First-principles data

Q: What does optB86b-vdW give for Ni2GeSi (Pmc21)?
A: The N(E) within ~0.4 eV of E_F is 0.310 states/eV per atom.

Q: What does r2SCAN+D3(BJ)+SOC give for HfTaNbC3 (Imm2)?
A: The N(E) within ~0.4 eV of E_F is 0.276 states/eV per atom.

Q: What does GGA-PBE give for a neutral Ni vacancy (next to 12 Al) in Ti2TaNi2Al11 (P4mm) (32-atom cell)?
A: The N(E) within ~0.4 eV of E_F is 0.437 states/eV per atom.

Task: estimate the PBE+D3(BJ) result for a neutral N interstitial in ZrCl3 (P63/mcm) (24-atom cell).
Answer: N(E) within ~0.4 eV of E_F 0.126 states/eV per atom

Q: What does PBE+D3 give for Au6SnGe (Pmm2)?
A: The N(E) within ~0.4 eV of E_F is 0.290 states/eV per atom.

Task: estimate the GGA-PBE result for the (100) surface of IrPtSi2 (Pmn21) (3.5 Å film).
Answer: N(E) within ~0.4 eV of E_F 0.601 states/eV per atom

Task: estimate the DFT-LDA result for CoNi3Si8 (Pmmm).
Answer: N(E) within ~0.4 eV of E_F 0.211 states/eV per atom

Task: estimate the DFT-LDA result for a zinc atom occupying a silicon lattice site (ZnSi) (site 1 of 2) in PtPdSi2 (Pmn21) (1 in 16).
Answer: N(E) within ~0.4 eV of E_F 0.235 states/eV per atom

Q: What does SCAN give for rock-salt HfC (remark: doubtful)?
A: The N(E) within ~0.4 eV of E_F is 0.123 states/eV per atom.

Task: estimate the r2SCAN meta-GGA result for Ba7Ga4As9 (Pmmn).
Answer: N(E) within ~0.4 eV of E_F 0.061 states/eV per atom

Task: estimate the SCAN result for a bismuth atom occupying a vanadium lattice site (Bi_V) in VNb2CN2 (P-6m2) (1 in 4).
Answer: N(E) within ~0.4 eV of E_F 0.455 states/eV per atom

Task: estimate the GGA-PBE result for a fluorine atom occupying a nitrogen lattice site (FN) (next to 6 Zr) in HfZr2N3 (P-3m1) (16.7% F).
Answer: N(E) within ~0.4 eV of E_F 0.397 states/eV per atom

Task: estimate the optB86b-vdW result for neutral molybdenum on the tantalum site (MoTa) (next to 2 Mo and 6 Ta) in TaMo (R-3m) (32-atom cell).
Answer: N(E) within ~0.4 eV of E_F 0.721 states/eV per atom

Task: estimate the GGA-PBEsol result for a nickel atom occupying an iron lattice site (NiFe) in Ca2MnFeSi2 (P-4m2) (1 in 4).
Answer: N(E) within ~0.4 eV of E_F 0.695 states/eV per atom, spin polarisation near the Fermi level -16.63 %, net μ_spin per cell 10.51 Bohr magnetons and maximum local spin moment 2.058 Bohr magnetons

Task: estimate the DFT-LDA result for an aluminum atom occupying a germanium lattice site (AlGe) in SnGeSe4 (P-3m1) (1 in 4) (remark: doubtful).
Answer: N(E) within ~0.4 eV of E_F 0.310 states/eV per atom

Q: What does DFT-LDA give for MoReS3Te (P3m1)?
A: The N(E) within ~0.4 eV of E_F is 0.310 states/eV per atom.

Task: estimate the r2SCAN meta-GGA result for Hf4ZrCN4 (Imm2).
Answer: N(E) within ~0.4 eV of E_F 0.271 states/eV per atom and excess enthalpy over a mechanical mixture of Immm Hf4ZrN5 and Immm Hf4ZrC5 -30.95 meV/atom

Q: What does GGA-PBEsol give for Ge3Si2C (P3m1)?
A: The N(E) within ~0.4 eV of E_F is 0.102 states/eV per atom.

Task: estimate the r2SCAN meta-GGA result for a neutral barium vacancy defect (VBa) in ThCr2Si2-type BaPd2As2 (I4/mmm) (25-atom cell).
Answer: N(E) within ~0.4 eV of E_F 0.535 states/eV per atom

Q: What does GGA-PBEsol give for Ta3Sn (Pm-3n) (remark: doubtful)?
A: The N(E) within ~0.4 eV of E_F is 0.909 states/eV per atom.

Task: estimate the GGA-PBEsol result for neutral platinum on the nickel site (PtNi) (next to 4 Fe and 8 Ni) in FePtNi6 (P4/mmm) (32-atom cell).
Answer: N(E) within ~0.4 eV of E_F 1.186 states/eV per atom, spin polarisation near the Fermi level -47.30 %, net μ_spin per cell 26.91 Bohr magnetons and maximum local spin moment 2.793 Bohr magnetons

Q: What does GGA-PBEsol give for PdHg2Al (Pm)?
A: The N(E) within ~0.4 eV of E_F is 0.338 states/eV per atom.

Q: What does rev-vdW-DF2 give for Sn substituting for Ge in WGeSi (I4mm) (1 in 9)?
A: The N(E) within ~0.4 eV of E_F is 0.219 states/eV per atom.

Q: What does GGA-PBEsol give for Ba2TiRuO6 (Fm-3m)?
A: The N(E) within ~0.4 eV of E_F is 0.312 states/eV per atom, the spin polarisation near the Fermi level is -44.38 % and the maximum local spin moment is 1.024 Bohr magnetons.